hydrogen interstitial near the heterointerface of an amorphous Al2O3 film on amorphous SiO2, 2.1 Å from interface 1 in a-Al2O3, bonded to 1 O for q = +1 and to 2 Al for q = -1; HISS (remark: one site in one model; a metastable level in HSE06; its depth differs with its charge; the same calculation in HSE06 missed its lab check); thermodynamic transition level ε(+1/0) relative to the valence band maximum of amorphous Al2O3 5.65 eV; thermodynamic transition level ε(0/-1) relative to the valence band maximum of amorphous Al2O3 2.60 eV